DFT results

Task: estimate the r²SCAN result for WC-type vanadium mononitride (partner: Ni(111), face: (1 0 0)).
Answer: work of adhesion to Ni(111) by r2SCAN 4.72 J/m² and wetting ratio with Ni(111) by r2SCAN 1.11